DFT results

Q: What does r²SCAN give for La$_{5}$N$_{4}$F [No. 71]?
A: The closest La–N contact distance is 2.46 Å and the closest La–F contact distance is 2.64 Å.

Task: estimate the r2SCAN+rVV10 result for Na$_{2}$MnTe$_{3}$ [No. 12].
Answer: V/N 27.7 Å³ per atom

Task: estimate the r²SCAN result for Mg$_{2}$Rh$_{4}$Si$_{3}$ [No. 64].
Answer: ε$_{2}$^inter(0.5 eV) 83, ε$_{2}$^inter(0.75 eV) 51, ε$_{2}$^inter(1 eV) 34, ε$_{2}$^inter(1.25 eV) 26, ε$_{2}$^inter(1.5 eV) 22 and ε$_{2}$^inter(2 eV) 15

Q: What does r²SCAN give for YAg [Pm-3m]?
A: The reflectivity (450 nm) is 35 %, the reflectivity (550 nm) is 39 %, the reflectivity (633 nm) is 51 % and the reflectivity (650 nm) is 54 %.

Q: What does r²SCAN give for LiRhPtSi [No. 216]?
A: The calculated band gap including spin-orbit coupling is 0.00 eV.

Task: estimate the r2SCAN+rVV10 result for Al$_{2}$SeSCl$_{2}$ [No. 8].
Answer: hole effective mass at 23° from the a* axis 0.77 mₑ, b-axis hole effective mass 1.9 mₑ and hole effective mass at 20° from [10$\bar{1}$] 4.4 mₑ

Q: What does r²SCAN give for PrNiP [P63/mmc]?
A: The V/N is 18.6 Å³ per atom.

Task: estimate the r²SCAN result for HfNbC [No. 31].
Answer: Bader partial charge averaged over Hf sites 1.36 e, Bader partial charge averaged over Nb sites 0.84 e and Bader partial charge averaged over C sites -2.20 e